First-principles data

## HfTa2B2C2 (P-6m2, No. 187)
r²SCAN results
density: 13.13 g/cm³
energy above competing phases: 32 meV/atom
cohesive energy: 7.95 eV/atom
states at Fermi level: 0.33 per eV per atom

## In5Zr5Nb4N6 (P3m1, No. 156)
r²SCAN results
density: 7.91 g/cm³
energy above competing phases: 102 meV/atom
cohesive energy: 5.83 eV/atom
states at Fermi level: 0.33 per eV per atom